Calculated properties

1. As$_{2}$SSe$_{2}$ (C2/m), at 0.5 GPa: r²SCAN+D3(BJ) lattice parameter a 13.49 angstrom, unit-cell edge length b 3.666 angstrom, lattice constant c 9.351 angstrom, density ρ 4.910 g cm⁻³, mean nearest-neighbour (NN) spacing 2.399 angstrom
2. KVBr$_{6}$ (F$\bar{4}$3m): HSE06 calculated E$_{g}$ 1.29 eV